Within PBE0+D3(BJ), Sc2AlGa3N6 (space group Cm) is found to have a computed smallest direct gap of 3.818 eV. Cd2In3ScO8 (space group R-3m) was studied in PBEsol, where its mean electron effective mass equals 0.21 electron masses.